First-principles data

Experimentally, Na2S4SnZn (tetragonal, I-4) has a band gap of 3.1 eV. Within HSE06 hybrid DFT, Na2S4SnZn (space group Pc) is found to have a theoretical minimum direct band gap of 3.25 eV and a theoretical Eg^SOC of 3.22 eV.

Within HSE06 hybrid DFT, N3NaSi2 (space group Cmc21) is found to have a theoretical minimum direct band gap of 5.89 eV.

AgF6Sn (space group P-1) was studied in HSE06 hybrid DFT, where its theoretical minimum direct band gap equals 2.97 eV.

TaBO4 (space group I41/amd) was studied in r2SCAN meta-GGA, where its theoretical minimum direct band gap equals 4.07 eV.

Mn2MoP12 (space group C2/c) was studied in HSE06 hybrid DFT, where its theoretical minimum direct band gap equals 1.15 eV.

Within HSE06 hybrid DFT, CdCuGaSe3 (space group Cm) is found to have a theoretical minimum direct band gap of 0.83 eV, a theoretical Eg^SOC of 0.80 eV, a density of 5.49 g cm⁻³ and an energy above the convex hull of competing phases of 24 meV/atom.

BaI4Pb (space group C2/m) was studied in HSE06 hybrid DFT, where its theoretical minimum direct band gap equals 3.55 eV.

Ca2FN (space group I41/amd) was studied in HSE06 hybrid DFT, where its theoretical minimum direct band gap equals 3.11 eV, its density equals 3.04 g cm⁻³ and its energy above the convex hull of competing phases equals -58 meV/atom.

Within r2SCANh, CdCu2S2SnTe2 (space group Fmm2) is found to have a theoretical minimum direct band gap of 0.60 eV, a density of 5.54 g cm⁻³ and an energy above the convex hull of competing phases of 48 meV/atom.

In the lab, MgS (cubic, Fm-3m) shows a density of 2.68 g/cm³ (298 K). wurtzite MgS (space group P63mc) was studied in HSE06+D3, where its theoretical minimum direct band gap equals 4.72 eV, its density equals 2.14 g cm⁻³ and its energy above the convex hull of competing phases equals 108 meV/atom.

Within HSE06 hybrid DFT, Ag(NO3)2 (space group C2/c) is found to have a theoretical minimum direct band gap of 1.54 eV and a theoretical Eg^SOC of 1.54 eV.

Within HSE06 hybrid DFT, BNbO4 (space group I-4) is found to have a theoretical minimum direct band gap of 6.21 eV.

Within HSE06 hybrid DFT, Li2S4SiZn (space group Pna21) is found to have a theoretical minimum direct band gap of 4.70 eV.

Within HSE06 hybrid DFT, Magnéli phase O13V7 is found to have a theoretical minimum direct band gap of 0.45 eV.

O14Sc4SnTi3 (space group R-3m) was studied in HSE06 hybrid DFT, where its theoretical minimum direct band gap equals 4.33 eV.

Within HSE06 hybrid DFT, ternary skutterudite Co2Ge3Se3 is found to have a theoretical minimum direct band gap of 1.28 eV and a theoretical Eg^SOC of 1.15 eV.